When B3 N4 Sc1 in No. 6 is calculated with HSE06, the calculated minimum vertical band gap is 2.302 eV.
We ran evGW@r2SCAN on As1 Be4 Na4 P3 in No. 107 (at 6 GPa) and found that its calculated minimum vertical band gap is 2.738 eV.
We ran EV93 on Ba1 Ca2 Sb2 in No. 164 and found that its calculated minimum vertical band gap is 1.809 eV.
We ran SCAN0 on wurtzite beryllium sulfide (+1.5% biaxial strain in the (11-20) plane) and found that its calculated minimum vertical band gap is 7.253 eV, its energy difference ΔE with respect to the unstrained lattice is 4.715 meV/atom and its average in-plane stress (tensile positive) is 3.458 GPa.